Simulation summary

Calculations on a surface O atom (bonded to Si, and to Hf of the adsorbate; 0.3 Å below the adsorbate-free surface's top heavy atom) beside the adsorbed product of the step O-Hf(NEtMe)3* + H → O-Hf(NEtMe)2* + HNEtMe (earlier: Hf(NEtMe)4 binds at O-H and loses NEtMe as HNEtMe) on hydroxylated α-cristobalite SiO2(101) (single silanols, 4.9 OH/nm²) (at a coverage of 0.61/nm²) with r2SCAN on r2SCAN+rVV10 geometries (remark: the product may have lower forms) yield a ground-state partial charge on O from Bader analysis of -1.50 e and a q_Bader(O) with the core hole (hole charge included) of -0.86 e.

With r2SCAN on r2SCAN+rVV10 geometries, we obtain for a surface O atom (bonded to Ga and In, and to O of the adsorbate; 2.3 Å below the adsorbate-free surface's top heavy atom) beside adsorbed atomic O on bare a-InGaZnO4 (at a coverage of 0.86/nm²) (remark: one small patch, and a learned potential made the glass; a bond of the surface opens) a ground-state partial charge on O from Bader analysis of -0.72 e.